a-InGaZnO4 at a low density of 5.53 g/cm³, Zn atom (bonded to 4 O at 1.93 to 2.00 Å), non-defective cell, melt-quench realization 5 by r2SCAN with semicore states (remark: such values missed their lab check; a learned potential made the glass) → quadrupole coupling C_Q of ⁶⁷Zn 21.4 MHz
a-In–Ga–Zn–O with cation ratio In:Ga:Zn = 2:1:1, Zn atom (bonded to 4 O; 3.36 Å from the defect) at interstitial H (charge -1; as H on metal; nearest metals Zn at 1.6 Å, Zn at 1.7 Å, In at 2.6 Å, Ga at 2.9 Å and Zn at 3.2 Å) by HSE06 on r2SCAN geometries (remark: such values missed their lab check; a learned potential made the glass; usually not the lowest form at this charge; includes a lasting rearrangement of the glass) → quadrupole coupling C_Q of ⁶⁷Zn 16.8 MHz
a-In–Ga–Zn–O with cation ratio In:Ga:Zn = 1:3:2, Zn atom (bonded to 5 O at 1.94 to 2.25 Å), non-defective cell, melt-quench realization 1 by r2SCAN with semicore states (remark: such values missed their lab check; a learned potential made the glass) → quadrupole coupling C_Q of ⁶⁷Zn -20.0 MHz
a-In–Ga–Zn–O with cation ratio In:Ga:Zn = 5:1:6, Zn atom (bonded to 4 O; 3.62 Å from the defect) at an O vacancy holding two H (charge +2; as one H on metal and a hydroxyl; the missing O was bonded to 1 In, 1 Ga and 1 Zn; nearest metals Zn at 1.7 Å, Ga at 2.0 Å, In at 2.8 Å, Zn at 3.3 Å and Zn at 3.3 Å) by r²SCAN (remark: such values missed their lab check; a learned potential made the glass; the sign means little, as η is near 1) → quadrupole coupling C_Q of ⁶⁷Zn 14.9 MHz, field-gradient asymmetry η 0.93
amorphous In-Zn oxide (In:Zn = 1:1), Zn atom (bonded to 4 O; 3.98 Å from the defect) at an O vacancy holding one H (charge +1; as H on metal; the missing O was bonded to 2 In and 1 Zn; nearest metals In at 2.0 Å, Zn at 2.1 Å, In at 2.2 Å, In at 3.1 Å and Zn at 3.7 Å) by LAK on r2SCAN geometries (remark: such values missed their lab check; a learned potential made the glass) → quadrupole coupling C_Q of ⁶⁷Zn 10.9 MHz
a-In–Ga–Zn–O with cation ratio In:Ga:Zn = 1:1:2, Zn atom (bonded to 3 O and 2 H; to 4 O without the defect; 1.91 Å from the defect) at an O vacancy holding two H (charge 0; as two H on metals; the missing O was bonded to 1 In, 1 Ga and 2 Zn; nearest metals In at 1.9 Å, Zn at 2.4 Å, Zn at 2.4 Å, Ga at 2.7 Å and Zn at 3.4 Å) by LAK on r2SCAN geometries (remark: such values missed their lab check; a learned potential made the glass; includes a lasting rearrangement of the glass) → quadrupole coupling C_Q of ⁶⁷Zn -28.5 MHz
amorphous In-Zn oxide (In:Zn = 1:5), Zn atom (bonded to 4 O; 3.99 Å from the defect) at interstitial H (charge +1; as a hydroxyl; nearest metals Zn at 2.4 Å, Zn at 2.4 Å, Zn at 2.4 Å, Zn at 2.5 Å and Zn at 2.5 Å) by r²SCAN (remark: such values missed their lab check; a learned potential made the glass) → quadrupole coupling C_Q of ⁶⁷Zn -16.3 MHz, field-gradient asymmetry η 0.41
a-In–Ga–Zn–O with cation ratio In:Ga:Zn = 5:1:3, Zn atom (bonded to 4 O; 2.39 Å from the defect) at interstitial H (charge +1; as a hydroxyl; nearest metals Zn at 2.4 Å, In at 2.6 Å, Ga at 2.6 Å, In at 2.8 Å and In at 3.1 Å) by LAK on r2SCAN geometries (remark: such values missed their lab check; a learned potential made the glass; the sign means little, as η is near 1) → quadrupole coupling C_Q of ⁶⁷Zn 25.6 MHz
non-crystalline In-Zn oxide of metal composition In:Zn = 2:1, Zn atom (bonded to 4 O; 2.33 Å from the defect) at interstitial H (charge -1; as a hydroxyl; nearest metals Zn at 2.3 Å, Zn at 2.5 Å, In at 2.7 Å, In at 2.9 Å and In at 2.9 Å) by LAK on r2SCAN geometries (remark: such values missed their lab check; a learned potential made the glass; it may ionize in a larger cell; metals trap two of the electrons, and in HSE06 such forms are almost never as stable as charge +1; includes a lasting rearrangement of the glass) → quadrupole coupling C_Q of ⁶⁷Zn 38.5 MHz
amorphous In-Zn oxide (In:Zn = 1:3), Zn atom (bonded to 5 O; 2.67 Å from the defect) at interstitial H (charge -1; as H on metal; nearest metals Zn at 1.7 Å, Zn at 1.7 Å, Zn at 2.5 Å, Zn at 2.7 Å and Zn at 2.8 Å) by HSE06 on r2SCAN geometries (remark: such values missed their lab check; a learned potential made the glass; usually not the lowest form at this charge) → quadrupole coupling C_Q of ⁶⁷Zn -12.7 MHz
a-In–Ga–Zn–O with cation ratio In:Ga:Zn = 1:1:4, Zn atom (bonded to 4 O; 3.92 Å from the defect) at an O vacancy holding two H (charge +2; as one H on metal and a hydroxyl; the missing O was bonded to 4 Zn; nearest metals Zn at 2.0 Å, Zn at 2.3 Å, Zn at 2.3 Å, Zn at 2.3 Å and Zn at 3.5 Å) by HSE06 on r2SCAN geometries (remark: such values missed their lab check; a learned potential made the glass) → quadrupole coupling C_Q of ⁶⁷Zn -16.8 MHz
non-crystalline Ga-Zn oxide of metal composition Ga:Zn = 1:1, Zn atom (bonded to 3 O; to 4 O without the defect; 2.64 Å from the defect) at an O vacancy (charge 0; the missing O was bonded to 2 Ga and 2 Zn; nearest metals Zn at 1.7 Å, Ga at 1.8 Å, Ga at 1.8 Å, Zn at 2.6 Å and Zn at 3.1 Å) by LAK on r2SCAN geometries (remark: such values missed their lab check; a learned potential made the glass) → quadrupole coupling C_Q of ⁶⁷Zn 54.3 MHz
a-In–Ga–Zn–O with cation ratio In:Ga:Zn = 1:2:1, Zn atom (bonded to 4 O; 2.70 Å from the defect) at interstitial H (charge +1; as a hydroxyl; nearest metals Zn at 2.4 Å, Zn at 2.5 Å, Zn at 2.7 Å, Ga at 3.1 Å and Ga at 3.1 Å) by LAK on r2SCAN geometries (remark: such values missed their lab check; a learned potential made the glass) → quadrupole coupling C_Q of ⁶⁷Zn -13.4 MHz
a-In–Ga–Zn–O with cation ratio In:Ga:Zn = 1:3:6, Zn atom (bonded to 4 O; 2.71 Å from the defect) at interstitial H (charge -1; as a hydroxyl; nearest metals Zn at 2.4 Å, Zn at 2.4 Å, In at 2.6 Å, Zn at 2.7 Å and Zn at 2.7 Å) by r²SCAN (remark: such values missed their lab check; a learned potential made the glass; metals trap two of the electrons, and in HSE06 such forms are almost never as stable as charge +1) → quadrupole coupling C_Q of ⁶⁷Zn -11.9 MHz, field-gradient asymmetry η 0.48
non-crystalline Ga-Zn oxide of metal composition Ga:Zn = 2:1, Zn atom (bonded to 4 O; 2.70 Å from the defect) at an O vacancy holding two H (charge 0; as two H on metals; the missing O was bonded to 3 Ga; nearest metals Ga at 1.6 Å, Ga at 2.2 Å, Ga at 3.1 Å, Zn at 3.2 Å and Ga at 3.3 Å) by r²SCAN (remark: such values missed their lab check; a learned potential made the glass) → quadrupole coupling C_Q of ⁶⁷Zn 16.9 MHz, field-gradient asymmetry η 0.17
non-crystalline Ga-Zn oxide of metal composition Ga:Zn = 1:5, Zn atom (bonded to 4 O; 3.61 Å from the defect) at interstitial H (charge -1; as H on metal; nearest metals Zn at 1.6 Å, Zn at 1.8 Å, Zn at 1.9 Å, Zn at 3.3 Å and Zn at 3.4 Å) by LAK on r2SCAN geometries (remark: such values missed their lab check; a learned potential made the glass; usually not the lowest form at this charge) → quadrupole coupling C_Q of ⁶⁷Zn 16.6 MHz